Calculated properties

Calculations on N₃Sc₂Y(100) surface in #63 (t_film = 11.4 Å) with TASK yield a valence band maximum below the vacuum level of 3.1 eV.
Calculations on KSe₃Tl(110) surface in #36 (t_film = 18.0 Å) with DFT (PBEsol) yield a valence band maximum below the vacuum level of 4.7 eV.
With r2SCAN+rVV10, we obtain for Pb₄S₅Sn(110) surface in #87 (t_film = 6.6 Å) a valence band maximum below the vacuum level of 4.2 eV.
Calculations on CdP₂Si(110) surface in #122 (t_film = 10.0 Å) with r2SCAN meta-GGA yield a valence band maximum below the vacuum level of 5.6 eV.
With r2SCAN meta-GGA, we obtain for GeO₄Ti(100) surface in #12 (t_film = 9.3 Å) a valence band maximum below the vacuum level of 6.4 eV.
With r2SCAN+D3(BJ)+SOC, we obtain for the (100) surface of Mg3Hf2TiN6 in C2/m (19.8 Å film) a valence band maximum below the vacuum level of 4.0 eV.
Calculations on BaBiFS₂(100) surface in #129 (t_film = 8.4 Å) with vdW-DF3-opt1 yield a valence band maximum below the vacuum level of 5.2 eV.
Calculations on AgGaTe₂(112̄0) surface in #160 (t_film = 6.7 Å) with DFT (PBEsol) yield a valence band maximum below the vacuum level of 5.0 eV.
Calculations on IrO₄Ta(001) surface in #12 (t_film = 12.7 Å) with OFR2 yield a valence band maximum below the vacuum level of 4.2 eV.
Calculations on F-site O in a sheet of CuF₃ (1 of 24 replaced) with r2SCAN meta-GGA (remark: doubtful) yield a valence band maximum below the vacuum level of 10.0 eV.
Calculations on STeZn₂(112̄0) surface in #160 (t_film = 8.1 Å) with SCAN yield a valence band maximum below the vacuum level of 5.7 eV.
With N12-SX, we obtain for KRbS(110) surface in #62 (t_film = 10.6 Å) a valence band maximum below the vacuum level of 3.3 eV.